{"formula": "Cr4InMgSe8(100) surface", "sg": "F-43m, cubic", "case": "top layer 2 Se, then 2 Cr", "xc": "DFT-r2SCAN", "vacuum work function [eV]": 5.61}
{"formula": "Sr4Ru3O10", "sg": "Cmce", "case": "(110) surface, ending in O (out of RuO) over SrO2, Ru (out of RuO) and SrO2", "xc": "DFT-r2SCAN", "vacuum work function [eV]": 3.79}
{"formula": "AsSc4Se4(110) surface", "sg": "I4/m, tetragonal", "case": "top layer a half-occupied layer of As, then Sc", "xc": "DFT-r2SCAN", "vacuum work function [eV]": 4.33}
{"formula": "Ag3GaLa2(111) surface", "sg": "Pmm2, orthorhombic", "case": "top layer 2 Ag, then 2 La", "xc": "DFT-r2SCAN", "vacuum work function [eV]": 3.02}
{"formula": "AsHoPd(001) surface", "sg": "Pnma, orthorhombic", "case": "top layer Pd, then As", "xc": "DFT-r2SCAN", "vacuum work function [eV]": 3.92}
{"formula": "Al18Mg3W2(110) surface", "sg": "Fd-3m, cubic", "case": "top layer Mg2WAl3 (out of Mg2WAl4), then 3 Al", "xc": "DFT-r2SCAN", "vacuum work function [eV]": 3.98}
{"formula": "FeGe2Rh4(01-12) surface", "sg": "R-3m, rhombohedral", "case": "top layer a half-occupied layer of Fe, then 2 Rh", "xc": "DFT-r2SCAN", "vacuum work function [eV]": 4.24}
{"formula": "La3Si2(100) surface", "sg": "P4/mbm, tetragonal", "case": "top layer La, then Si", "xc": "DFT-r2SCAN", "vacuum work function [eV]": 2.63}
{"formula": "CsCl-type LaAg", "sg": "Pm-3m", "case": "(100) surface, ending in La over Ag", "xc": "DFT-r2SCAN", "vacuum work function [eV]": 2.96}
{"formula": "Sc6Ga2CO", "sg": "P4/mmm", "case": "(100) surface, ending in Sc2Ga2 over Sc4CO", "xc": "DFT-r2SCAN", "vacuum work function [eV]": 3.21}
{"formula": "Co7Nb2(001) surface", "sg": "Fmmm, orthorhombic", "case": "top layer 2 Co, then Nb", "xc": "DFT-r2SCAN", "vacuum work function [eV]": 4.71}
{"formula": "V6MnGa", "sg": "Pm-3", "case": "(100) surface, ending in V over V2Mn", "xc": "DFT-r2SCAN", "vacuum work function [eV]": 3.82}